Calculated properties

formula  case  functional  remark  relative energy (polar Pca2_1 film = 0) [meV per formula unit]
antipolar orthorhombic (Pbca) ZrO2 with Ba on 6.25% of the cation sites and compensating vacancies on 3.12% of the O sites  clamped to the polar phase's (001) plane at -2% biaxial strain, in its own lowest orientation, one quasi-random Zr30Ba2O62 cell  r2SCAN+rVV10  not checked against measurements  -49.8